According to PBEsol on rescaled r²SCAN geometries, a substrate-free layer, 1.48 nm thick, parallel to the (0001) plane of VSi₂ (P6₂22, No. 180) (7 atomic layers, 300 K, current along [11-20]) (remark: not checked against measurements) has a ballistic conductance per unit width for a Fermi level shift of -0.2 eV of 7.32 G₀/nm, a ballistic conductance per unit width for a Fermi level shift of -0.1 eV of 7.00 G₀/nm, a ballistic conductance per unit width for a Fermi level shift of +0.1 eV of 6.93 G₀/nm and a ballistic conductance per unit width for a Fermi level shift of +0.2 eV of 6.59 G₀/nm. At the r2SCAN level, the 10 non-hydroxyl O atoms (those within 4 Å of the defect) at interstitial H (charge +1; as a hydroxyl; nearest metals Ga at 2.4 Å, In at 2.6 Å, In at 2.7 Å, In at 3.4 Å and In at 3.6 Å) in amorphous In-Ga oxide (In:Ga = 3:1) (remark: not checked against measurements; a learned potential made the glass; without the cell's charged background, about 0.2 eV higher per unit of positive charge) shows an average O 1s XPS binding-energy shift (initial-state approximation, referenced to the same atoms without the defect) of 0.18 eV. According to PBE0-D3(BJ)//ωB97X-D3(BJ), the gas-phase dissociation CoCp(PMe3) → Co(PMe3) + Cp (remark: not checked against measurements; a ground state's spin is unsure) has an energy required to break the bond at T = 0 K of 3.91 eV. At the r²SCAN on HSE06 geometries level, P on Si's site next to Ti on Hf's site in HfSiO4 (I41/amd) (charge -2, spin 1/2, about C1 symmetry, nucleus: O with 1 Si at 1.62 Å, 1 Ti at 2.11 Å and 1 Hf at 2.21 Å, 2.11 Å from the atom with the most spin) (remark: the sign means little, as η is near 1) shows a quadrupolar coupling constant χ of oxygen-17 of 2.53 MHz. At the r²SCAN+rVV10//rev-vdW-DF2 level, decomposition of adsorbed Hf(NH₃)F to adsorbed HfF and adsorbed NH₃ on Hf/N-terminated HfN(100) (remark: the same calculation in rev-vdW-DF2 missed its lab check) shows an activation barrier relative to the adsorbed reactant of 0.83 eV. According to r2SCAN, Mg_i in a-C:H with 36 at.% H (charge 0, mean over cells' lowest sites) (remark: the glass is a bond-switching model) has a Bader charge on the Mg atom of 1.64 e and a spin moment of the whole cell (N↑ − N↓) of 0.0 μB. According to rev-vdW-DF2, the band of the O-H stretch of OH bonded to Si (one mode per cell) at the reacting site after the step H2O(g) → OH* + H* (at two bonded surface atoms (bare Si and bare Si)) on otherwise H-covered Si(110) (1.3 nm² cell) (remark: not checked against measurements; the product may have lower forms) has an IR intensity per cell with the field normal to the surface of 0.3 km/mol. At the HSE06 (partly with r²SCAN force constants) + T-matrix and Boltzmann transport level, S on O's site in alpha-Ga2O3 (R-3c) (neutral, 1e20 defects/cm³, averaged over directions) (remark: the same calculation in r2SCAN missed its lab check) shows a kL (T = 300 K, boundary scattering length 20 nm) of 5.21 W/(m K), a kL (T = 300 K, boundary scattering length 100 nm) of 7.71 W/(m K) and a kL (T = 300 K, boundary scattering length 1000 nm) of 11.1 W/(m K). At the PW6B95-D3(BJ)//ωB97X-D3(BJ) level, the precursor complex for gas-phase oxidative addition, Rh(Me-amd)(CO) + HI → RhH(Me-amd)I(CO) (singlet; Me-amd: N,N'-dimethylacetamidinate) (remark: not checked against measurements) shows a ΔH_298 with respect to the isolated reactants of -84.7 kJ/mol. At the G0W0@ωB97X-D3(BJ)//ωB97X-D3(BJ) level, gaseous NiO2 (name: nickel dioxide) (remark: not checked against measurements; a ground state's spin is unsure) shows an ionization energy of occupied level 1, counted from the highest, degenerate levels grouped of 11.1 eV, an ionization energy of occupied level 2, counted from the highest, degenerate levels grouped of 11.7 eV, an ionization energy of occupied level 3, counted from the highest, degenerate levels grouped of 11.8 eV, an ionization energy of occupied level 4, counted from the highest, degenerate levels grouped of 12.1 eV, an ionization energy of occupied level 5, counted from the highest, degenerate levels grouped of 12.3 eV and an ionization energy of occupied level 6, counted from the highest, degenerate levels grouped of 12.3 eV. According to r²SCAN-D4//ωB97X-D3(BJ), the gas-phase dissociative electron attachment e⁻ + Te(NHMe)(NEtMe) → Te(NHMe) + NEtMe⁻ (remark: not checked against measurements) has a 0 K thermochemical threshold energy of 1.02 eV. According to B3LYP-D4/C-PCM, the third transition state in the aqueous cleavage of the Si-N bond of Si(OSiH3)3-NHSiH3 (a cluster model of silicon oxynitride) by water (helped by NH3) (3 further explicit waters, etchant at 1 mol/L, associative path; at this point: H transfer) has an interatomic distance r(Si-N) for the bond to the departing group of 1.831 Å and a modulus of the imaginary frequency ωi of 736 cm^-1. At the TASK level, an In vacancy close to the interface between Al₂O₃ and the In-terminated InP(001) surface (9.4 Å into the InP from interface 2, the lower cation-terminated (001) face of InP against Al2O3, at a site bonded to 4 P) (remark: one site in one model; a metastable level in HSE06; the defect moves or rebonds away from this site; the same calculation in HSE06 missed its lab check) shows a +1/0 CTL relative to the InP VBM of 1.07 eV, a 0/-1 CTL relative to the InP VBM of 1.23 eV and a -1/-2 CTL relative to the InP VBM of 0.53 eV. At the LAK on r²SCAN geometries level, a Ga atom (bonded to 4 O; 3.84 Å from the defect) at interstitial H (charge -1; as H on metal; nearest metals Zn at 1.7 Å, Zn at 2.0 Å, Zn at 2.4 Å, Zn at 2.5 Å and Zn at 2.9 Å) in amorphous Ga-Zn oxide (Ga:Zn = 1:5) (remark: such values missed their lab check; a learned potential made the glass; usually not the lowest form at this charge) shows a ⁷¹Ga quadrupolar coupling constant C_Q of -12.2 MHz. According to r²SCAN-D4//ωB97X-D3(BJ), the gas-phase dissociative ionization e⁻ + GaMe3(py) → GaMe3 + pyridine⁺ + 2 e⁻ (py: pyridine) (remark: not checked against measurements) has a 0 K thermochemical threshold energy of 9.63 eV. According to HISS, La on Hf's site in HfZrO4 (Pc) (net spin 1 μB at charge 0 and 0 μB at charge -1) (remark: the same atoms are lower as another defect; the host also self-traps holes; such barriers missed their lab check, and real ones can be far lower) has a classical activation energy for hole capture at charge -1, from the CC diagram of 0.00 eV and a Marcus-theory energy barrier to hole capture, initial charge -1 of 0.01 eV.